Computed values

GeS2 in I-42d, at 6 GPa by DFT (PBEsol) -> lowest q = 0 optical phonon frequency ν_opt (minus sign if imaginary) 103.2 cm⁻¹, κ_lat ⊥ c at 300 K 3.996 W/mK
BaHBrCl in Pm, at 4 GPa by DFT (PBEsol) -> lowest q = 0 optical phonon frequency ν_opt (minus sign if imaginary) 49.19 cm⁻¹